Computed values

TiVS4 [P2/m], sheet, 2 layers / PBE+D3(BJ) / net magnetic moment μ 0.09 μB/atom
MoSSe [Cm] / PET-MAD-S 1.6+D3(BJ) (machine-learned potential) / volume 19.3 A^3/atom
LiFeO2 [I41/amd], Zn substituting for Fe, 1 in 8 / DFT-PBEsol / substitution energy -0.46 eV
Hf3W3Al2C4 [P3m1, trigonal], Zr dopant on a Hf site (Zr_{Hf}) (site 2 of 3), 1 out of 12 / MACE-MPA-0 (machine-learned potential) / substitution energy 0.16 eV
Ba2SrZr2SnO9 [Cmmm], N substituting for O (site 2 of 4), 1 in 18 / SevenNet-0 (machine-learned potential) / substitution energy 4.96 eV
L12 Fe3Ga [Pm-3m, cubic] / r²SCAN+rVV10 (remark: doubtful: it includes the strain energy of another functional's geometry) / formation energy -0.13 eV atom⁻¹
Ga4Se3S [P3m1, trigonal], neutral vacant Ga site (Va_{Ga}) (site 1 of 8), 48-atom supercell / r²SCAN+D3(BJ) / mean radial displacement of the defect's first coordination shell (positive outward) -0.652 Å / maximum host-atom displacement Δr_max 2.221 Å
hafnon (hafnium silicate), (110)-oriented surface, 7.0-Å-thick slab / HSE06@PBE / IP 9.15 eV
SnSiO4 [Pmn21], (100) surface, 7.4 Å film / DFT-PBE / IP 6.20 eV
LaNiBN(001) surface [P4/nmm, tetragonal], 22.1-Å-thick slab / DFT-r2SCAN / specific surface energy 0.95 J/m²
B1 indium nitride / DFT (LDA) (remark: doubtful: it includes the strain energy of another functional's geometry) / formation energy 0.00 eV atom⁻¹ [experimental value: InN (P63mc): formation enthalpy = -4.2 kcal/mol (298 K)]
Ga (gallium) [Cmce, orthorhombic] / DFT (LDA) / DOS near E_F (about ±0.2 eV) 0.201 states/eV per atom